Q: What does PBEsol give for an isolated sheet of HfSe6VZr (remark: doubtful: it includes the strain energy of another functional's geometry)?
A: The energy of mixing from Hf2VSe6 and Zr2VSe6 as such sheets is -0.047 meV/atom.